Calculated properties

| Crystal | Space group | System | Theory | Remark | Result |
|---|---|---|---|---|---|
| diamond cubic elemental silicon | Fd-3m | F in an interstitial position (F_i), in the lowest-energy configuration along its migration path | DFT-PBEsol | the same calculation in r2SCAN missed its lab check | diagonal component of the isotropic elastic dipole tensor, P11 = P22 = P33 (charge state -1, EF at VBM, positive for lattice expansion) 3.1 eV |
| diamond-cubic germanium | Fd-3m | Ti in an interstitial position (Ti_i), lowest-energy structure taken separately for each charge | DFT-HSE06 | - | diagonal component of the isotropic elastic dipole tensor, P11 = P22 = P33 (charge state +1, EF at VBM, positive for lattice expansion) 5.9 eV |
| rocksalt zirconium(III) nitride | Fm-3m | O in an interstitial position (O_i), in the lowest-energy configuration along its migration path | RPBE | not checked against measurements | triply degenerate eigenvalue of the elastic dipole tensor (> 0 for dilatation of the crystal) 17.4 eV |
| zincblende Si0.5Ge0.5 | - | He in an interstitial position (He_i), ordered alloy, lowest-energy configuration along the migration path | DFT-PBEsol | a rival form or path lies close; not checked against measurements | one third of the trace of the isotropic elastic dipole tensor, Tr(P)/3, in the 0 charge state (positive if the defect expands the lattice) 2.1 eV |
| NiSi2 | Fm-3m | Co on Ni's site | DFT-PBEsol | not checked against measurements | triply degenerate eigenvalue of the elastic dipole tensor (> 0 for dilatation of the crystal) -3.1 eV |
| rocksalt titanium(III) nitride | Fm-3m | H replacing N (H_N) | DFT-PBEsol | not checked against measurements | triply degenerate eigenvalue of the elastic dipole tensor (> 0 for dilatation of the crystal) -0.7 eV |
| fcc elemental rhodium | - | B in an interstitial position (B_i), in the lowest-energy configuration along its migration path | RPBE | the same calculation in PBEsol missed its lab check | triply degenerate eigenvalue of the elastic dipole tensor (> 0 for dilatation of the crystal) 13.4 eV |
| Co | Fm-3m | Au on Co's site | RPBE | this method missed its lab check | triply degenerate eigenvalue of the elastic dipole tensor (> 0 for dilatation of the crystal) 9.0 eV |